rhombohedral La2CCl (space group No. 166) by r²SCAN, from the optical spectrum => plasma energy of the free electrons 3.50 eV
Cu2Al (space group I4/mmm) by r2SCAN meta-GGA => magnetic moment 0.00 μB/atom
Zn2TeS (space group Cm) by r2SCAN meta-GGA => density 5.08 g/cm³, energy above competing phases 50 meV/atom, cohesive energy 2.77 eV/atom
stannite Cu2ZnSiTe4 (space group I-42m) by Meep, on r²SCAN with the gap of HSE06 => efficiency of a flat lens's zone at 365 nm 11.3 %
rhombohedral NiGeO3 (space group No. 148) by HSE06, on the structure from r²SCAN => electronic permittivity 4.06
rhombohedral MgAg3In3 (space group No. 160) by r2SCAN meta-GGA => computed band gap 0.00 eV
monoclinic In2ZrSe3 (space group No. 11) by Boltzmann equation in r²SCAN+rVV10 => mean width of the phonons, as a share of their frequency, at 300 K by the Boltzmann equation in r2SCAN 9.21 %
cubic ruthenium ditelluride by r2SCAN meta-GGA => bulk modulus 120 GPa
rhombohedral V8Rh (space group No. 148) by r2SCAN meta-GGA => shear modulus 49 GPa, Young's modulus 136 GPa
hexagonal TlScS2 (0001) surface (space group No. 194) by r²SCAN+rVV10 => ionization potential 4.31 eV
orthorhombic tetraphosphorus trisulfide (P4S3) (space group No. 62), (011) slab by r²SCAN+rVV10 => surface energy 0.15 J/m2
SrSn2O3 (space group Pnma) by phonons at Γ and the response to a field (r²SCAN) => static permittivity, as AMSET was given it 15.7, polar phonon's effective energy 49 meV